First-principles data

mTASK gives CSe2 in P42/mnm (at 2 GPa) (remark: doubtful) a hole mass (harmonic mean over directions) of 0.719 m_e.